Calculated properties

LDA predicts that Be4O7Se in R3, no. 146 (remark: doubtful: it includes the strain energy of another functional's geometry) has a formation energy of -1.49 eV per atom.

LDA gives an Al(Ni) center in NiPRh in P4/nmm, no. 129 (1-in-8 replacement) a density of states within about 0.4 eV of the Fermi level of 0.346 states/eV per atom.

r²SCAN gives a Pb(Li) center (site 1 of 2) in F6InLi2Na in R3, no. 146 (1-in-8 replacement) a lattice constant a of 5.486 Å, a lattice constant c of 14.28 Å, a mean distance from the doped site to its 3 nearest neighbours of 2.342 Å and a change in volume per atom of 7.220 %.

PBEsol predicts that a neutral O vacancy (site 8 of 9) in TiNbO4 in Cm (36-atom cell) has a density of states within about 0.4 eV of the Fermi level of 0.384 states/eV per atom.

PBEsol gives the (110) surface of Au3Ni in P4/mmm, no. 123 (4.1-Å-thick slab) a work function of 5.45 eV.

r2SCAN+rVV10 predicts that a neutral Sr vacancy in Sr2CrTaO6 in I4/m (30-atom cell) (remark: not the ground state) has a net spin moment of the cell of 7 μB.

HISS gives the (010) surface of AlBN2 in Pc, no. 7 (16.9-Å-thick slab) (remark: doubtful: it includes the strain energy of another functional's geometry) a surface energy of 2.47 J/m².

OFR2 gives Ir3La2NiP4 in P-4m2, no. 115 a density of states within about 0.4 eV of the Fermi level of 0.559 states/eV per atom.

r²SCAN gives the (110) surface of CoIrSiTi in F-43m, no. 216 (10.4-Å-thick slab) (remark: not the ground state) a mean distance to the nearest neighbour of 2.497 Å, a distance between the film's outermost nuclei of 8.584 Å and a shortest distance between two atoms of 2.412 Å.

r²SCAN predicts that a slab model of the (110) surface of AuGaZn2 (approximately 7 Å thick, with Ni on the outermost Au sites) (remark: doubtful) has a density of states within about 0.2 eV of the Fermi level of 0.442 states/eV per atom.

HSE06 gives a neutral Ti(Rh) center in GeRh4TiZn2 in P4/mmm, no. 123 (vs. pure elements, 32 atoms/cell) (remark: doubtful: it includes the strain energy of another functional's geometry) a formation energy of 2.13 eV.

LDA gives Hf3Zr2WSi6C12 in P31m a density of states within about 0.4 eV of the Fermi level of 0.254 states/eV per atom.

PBEsol gives a Pd(Ca) center in K2NiF4-type Ca2O4Si in I4/mmm, no. 139 (1-in-10 replacement) a substitution energy of 7.73 eV.

MN15 gives SrAg2SiSSe3 in P1 a theoretical widest gap near the Fermi level of 2.593 eV and a theoretical gap between filled and empty levels of 2.593 eV.

r²SCAN gives BiSbZr6 in Pm-3, no. 200 a density of states within about 0.4 eV of the Fermi level of 1.244 states/eV per atom.

LDA gives As2La6P3Se in P-1, no. 2 a density of states within about 0.4 eV of the Fermi level of 0.218 states/eV per atom.